Simulation summary

TiSi2C3 [P63mc], +2% uniaxial strain along [0001]; r²SCAN; min. optical phonon freq. at Γ (imag. as negative): 53.97 cm^-1; orientation-averaged phonon thermal conductivity at 300 K: 120.4 W/mK; κL perpendicular to c at 300 K: 156.1 W/mK; lattice thermal conductivity in the c direction at 300 K: 49.12 W/mK; direction-averaged lattice contribution to the thermal conductivity at 300 K with every element isotopically pure: 135.1 W/mK